r2SCAN+U gives Ag1 F5 Fe1 in C2/c a volume per atom of 14.1 Å^3/atom.